Computed values

r²SCAN predicts that CrZr4O8 (P21212) has a lead of parallel spins over the best other order of -563 meV per magnetic atom.
r2SCAN+U gives the manganese scandium thorium oxide MnScThO5 (P-1, No. 2) (remark: the magnetic order is undecided) a lead of parallel spins over the best other order of -12 meV per magnetic atom.
r²SCAN predicts that the Ti-V-Ru-Al compound TiVRuAl (F-43m, No. 216) has a lead of parallel spins over the best other order of 66 meV per magnetic atom.
r2SCAN+U predicts that the nickel uranium oxide NiUO4 (I41md, No. 109) has a lead of parallel spins over the best other order of -3 meV per magnetic atom.